Calculated properties

transition-state theory on r²SCAN+rVV10 run on Ru(0001) (clean surface), reaction triazole → C2H2N3* + H* (by C-H scission; triazole = 1,2,4-triazole), 10 Pa gas pressure, 1.01 nm² cell (remark: this method missed its lab check on sticking probabilities) finished: Arrhenius activation energy of the reaction from the adsorbed state (250 °C) = 0.41 eV, log10 of the prefactor of the reaction from the adsorbed state in s⁻¹ (250 °C) = 13.7, log10 of the rate constant of the reaction from the adsorbed state in s⁻¹ (250 °C) = 9.7, log10 of the reverse rate constant in s⁻¹ (250 °C) = 1.1, log10 of the reaction probability per collision (250 °C) = 0.0
optB88-vdW//rev-vdW-DF2 run on reaction Co(acac)2(g) + 2 SiH3CH3(g) → CoSi2(s) + 2 C2H4(g) + 2 C2H2(g) + 4 CO(g) + 7 H2(g), acac: acetylacetonate (remark: this method missed its lab check, putting depositions too far uphill) finished: electronic reaction energy = 11.11 eV, reaction free energy with each gas at 1 bar (200 °C) = 1.73 eV, reaction free energy with each gas at 1 bar (300 °C) = 0.08 eV, reaction free energy with each gas at 1 bar (400 °C) = -1.57 eV
r²SCAN+rVV10 run on SiO2 glass of ordinary density modelled by the bond-switching method, reaction Si-O + HF → Si-F + H-O of one molecule with one Si-O bond, for one representative 1.63 Å Si–O bond, attacked Si coordinated by 4 O, leaving O by 2 Si, Si–O–Si angle 130° (remark: the glass is a bond-switching model) finished: zero-point correction to the energy of the molecule beside the bond before it reacts (relative to the free gas and the empty glass) = 0.07 eV, zero-point correction to the transition-state energy (relative to the free gas and the empty glass) = 0.00 eV, zero-point correction to the reaction energy (from the free gas and the empty glass) = 0.11 eV
LAK on r²SCAN geometries run on InGaZnO4 with an amorphous structure, Zn atom (neighbours O at 1.97, 2.00, 2.05 and 2.11 Å; nearest metal In at 2.98 Å; 1.86 Å from the defect) at an O vacancy (charge +2; the missing O was bonded to 1 In, 1 Ga and 2 Zn; nearest metals Zn at 1.9 Å, Ga at 2.4 Å, Zn at 2.5 Å, In at 2.6 Å and Ga at 3.4 Å) (remark: such values missed their lab check; a learned potential made the glass; includes a lasting rearrangement of the glass) finished: quadrupole coupling C_Q of ⁶⁷Zn = -13.3 MHz, field-gradient asymmetry η = 0.43
harmonic transition-state theory on r²SCAN+rVV10//rev-vdW-DF2 run on CH3CH* → CH2CH* + H* on the Al-terminated RuAl(100) surface (remark: the same calculation in rev-vdW-DF2 missed its lab check on barriers) finished: log10 of the forward rate constant in s⁻¹ (200 °C) = 4.2, log10 of the forward rate constant in s⁻¹ (300 °C) = 5.7, log10 of the forward rate constant in s⁻¹ (400 °C) = 6.8, log10 of the backward rate constant in s⁻¹ (300 °C, per site at unit coverages) = 6.2
LAK on r²SCAN geometries run on amorphous In-Ga-Zn-O (In:Ga:Zn = 1:1:4), O atom (bonded to 1 Ga and 3 Zn; 3.24 Å from the defect) at an O vacancy (charge 0; the missing O was bonded to 1 In, 1 Ga and 2 Zn; nearest metals Ga at 1.6 Å, Zn at 1.7 Å, In at 2.4 Å, Zn at 2.6 Å and Zn at 3.3 Å) (remark: such values missed their lab check; a learned potential made the glass) finished: quadrupole coupling C_Q of ¹⁷O = -2.28 MHz
PBEsol run on indium-doped wurtzite ZnO (12.5% of the cation sites) with 6.25% compensating cation vacancies, single-domain, fully relaxed Zn39In6O48 supercell, one special quasi-random structure (remark: not checked against measurements; the gap is narrow, which makes responses unsure) finished: piezoelectric constant e33 = 1.37 C/m², piezoelectric constant e31 = -0.43 C/m², piezoelectric constant e15 = -0.38 C/m², piezoelectric constant e31,f of a clamped film = -1.19 C/m²
CCSD(T)//ωB97X-D3(BJ) run on gas-phase dissociative electron attachment e⁻ + SiEtF → SiEt + F⁻ (remark: not checked against measurements) finished: thermochemical threshold energy at 0 K = 2.96 eV
r²SCAN+rVV10 run on one Co atom on free-standing monolayer 1H-WS2 with two neighbouring empty S columns (remark: not checked against measurements; assumes that the spin changes freely) finished: barrier to pass through the sheet from where it lands = 1.94 eV
r²SCAN run on Mo (Im-3m), [221] tensile deformation with full transverse and shear relaxation (remark: not checked against measurements; approximate; only a few wavevectors were tested) finished: true stress at the first instability (by a soft phonon) = 32.5 GPa, engineering tensile strain at the first instability = 21.1 %
transition-state theory on optB88-vdW//r²SCAN+rVV10 run on Cu(111) (clean surface), reaction Ru(dmbd)(CO)3 → Ru(dmbd)(CO)2* + CO* (Ru(dmbd)(CO)3 = tricarbonyl(2,3-dimethylbutadiene)ruthenium) at a full inhibitor layer of pyridine (bound by pyridine → C5H4N* + ½ H2; 4.7 per nm²), 10 Pa gas pressure, 1.48 nm² cell (remark: not checked against measurements; from a constrained structure, not a true saddle; the final products' energy is unknown; with estimated vibrations) finished: log10 of the net rate per site in s⁻¹, ignoring competing reactions (150 °C) = -36.3, log10 of the net rate per site in s⁻¹, ignoring competing reactions (250 °C) = -30.1, log10 of the net rate per site in s⁻¹, ignoring competing reactions (350 °C) = -25.8
ωB97M-V/SMD//B3LYP-D4 with 12 explicit outer waters run on [Zr(H2NSO3)(OH)3(H2O)3] in aqueous solution, capped octahedral, singlet, ligand bound by 1 sulfuryl O; ligand, in any protonation state: sulfamate finished: total intrinsic atomic orbital charge on the outer waters = 0.04 e
r²SCAN+rVV10 run on a free-standing (111) film of 5 cation layers cut from non-polar orthorhombic (Pbcn) HfO2, indexed on a 4.9 × 5.7 × 5.2 Å cell, with 2 × (O replaced by NH) on each face per 48 Å² cell (remark: the same calculation in HSE06 missed its lab check; it may have no barrier to the lower form; sensitive to the arrangement of H; only metastable; the k-mesh can miss a band edge) finished: ionisation energy (from the bulk band edge, face with the higher vacuum level) = 7.09 eV, ionisation energy (from the bulk band edge, face with the lower vacuum level) = 6.76 eV
PBEsol + transition-state theory with r²SCAN vibrations run on Sc vacancy on Al-terminated L12 Al3Sc(210), unreconstructed surface, lowest-energy termination (remark: the same calculation in r2SCAN missed its lab check on pure metals' adatoms; its lowest form is Al vacancy plus Sc vacancy plus Al adatom; a lower form of the defect may exist; this ideal face wouldn't be stable in equilibrium) finished: log10 of the defect's own diffusion coefficient in cm²/s at 300 °C (along [001]) = -23.6, log10 of the surface mass-transport diffusivity δD in cm³/s at 100 °C (along [001], stoichiometric crystal) = -52.3, log10 of the surface mass-transport diffusivity δD in cm³/s at 300 °C (along [001], stoichiometric crystal) = -37.0, log10 of the surface mass-transport diffusivity δD in cm³/s at 400 °C (along [001], stoichiometric crystal) = -32.8
r²SCAN-D4//ωB97X-D3(BJ) run on the gas-phase dissociative electron attachment e⁻ + TMCTS → C3H13O4Si4 (SMILES C[SiH]1O[SiH]O[SiH](C)O[SiH](C)O1) + CH3⁻, parent molecule: 2,4,6,8-tetramethylcyclotetrasiloxane (remark: not checked against measurements) finished: thermochemical threshold energy at 0 K = 3.87 eV
ωB97M-V//ωB97X-D3(BJ) run on the gas-phase dissociation Mo(CO)3(CNMe) → Mo(CO)2(CNMe) + CO, CNMe: methyl isocyanide (remark: not checked against measurements) finished: bond dissociation energy at 0 K = 1.72 eV